DFT results

cubic Rh2MnIn (space group Fm-3m, No. 225)
functional: r²SCAN
shear modulus: 82 GPa
Young's modulus: 212 GPa

monoclinic FeCr(BO3)2 (space group P21/c, No. 14)
functional: r2SCAN+rVV10
volume: 8.7 Å³ per atom